Simulation summary

r2SCAN predicts that the MgVO2(10-14) surface in R-3m has a surface formation energy of 1.27 J m-2.

r2SCAN predicts that the C(i) defect in Ni4Zn2GaGe in P4/mmm has a binding energy of a single interstitial C atom of -2.32 eV, a volume occupied by a single inserted C atom of 11.0 Å³ and a net spin moment change of the simulation cell after inserting one carbon atom of 0.00 Bohr magnetons.

PBEsol+U+V (U and V by linear response) gives TiV(PO4)3 in R-3 (element: V) a maximum atomic moment m_max within PBEsol+U+V of 0.00 Bohr magnetons.

r2SCAN gives La2Ir in C2/m (no spin) a heat of formation of -0.69 eV per atom.